DFT results

Ba0.5Ca0.5Sn0.5Ge0.5O3/SrSnxTi1−xO3 (x = 0.25) heterostructure, strained to NdGaO3 (001) by a dielectric-dependent hybrid + SOC => valence band offset of Ba0.5Ca0.5Sn0.5Ge0.5O3 with respect to SrSn0.25Ti0.75O3 -0.311 eV, theoretical bandgap of Ba0.5Ca0.5Sn0.5Ge0.5O3 3.724 eV, theoretical bandgap of SrSn0.25Ti0.75O3 3.898 eV
rhombohedral InSe(0001) on top of tetragonal AlGaAs2(100) [zincblende (110)] by r²SCAN+rVV10 with HSE06 band edges => valence band offset of InSe with respect to AlGaAs2 -0.25 eV, conduction band offset of InSe with respect to AlGaAs2 -0.87 eV
orthorhombic ScAlN2(010) [wurtzite (10-10)] deposited on cubic PbSe(100) by r²SCAN+rVV10 => ideal work of separation 1.21 J/m², shortest nearest-neighbor distance across the interface 2.39 Å, dipole potential step across the interface -1.33 eV
NbPtSi on GaP(001) by r2SCAN => interfacial energy γ 1.00 J/m²